Within DFT (PBEsol), Sc₅GaN₆ in P-6m2 is found to have a m_h* (harmonic average over directions) of 0.302 mₑ.
Within revPBE, InCuC₂O₆ in R-3 (remark: doubtful) is found to have a m_h* (harmonic average over directions) of 4.877 mₑ.
Within SCAN, SnGeSi2O8 in P3m1 is found to have a m_h* (harmonic average over directions) of 2.186 mₑ.
Within DFT-LDA, ordered Ge₀.₂₅Si₀.₇₅ in Cm (+0.5% uniaxial strain along [100]) is found to have a m_h* (harmonic average over directions) of 0.182 mₑ.
Within DFT (PBEsol), SnLi₂O₂ in P-3m1 is found to have a m_h* (harmonic average over directions) of 0.915 mₑ.
HfTiO4 in P-3m1 was studied in r2SCAN meta-GGA, where its m_h* (harmonic average over directions) equals 1.454 mₑ.
GeSi₂O₆ in C222 was studied in DFT (PBEsol) (remark: doubtful), where its m_h* (harmonic average over directions) equals 3.036 mₑ.
InGa₅P₆ in P3m1 was studied in DFT-LDA, where its m_h* (harmonic average over directions) equals 0.255 mₑ.
Within PBE+D3(BJ), W4SSe7 in P3m1 (-2.4% biaxial strain in the (0001) plane) (remark: doubtful) is found to have a m_h* (harmonic average over directions) of 1.256 mₑ.
Cd8SSe7 in Pm was studied in DFT (PBE), where its m_h* (harmonic average over directions) equals 0.208 mₑ.
Within DFT (PBEsol), Na3SbS3 in R3c (at 6 GPa) is found to have a m_h* (harmonic average over directions) of 0.574 mₑ.
cubic perovskite ZrSrO₃ was studied in revTPSS (remark: doubtful), where its m_h* (harmonic average over directions) equals 1.232 mₑ.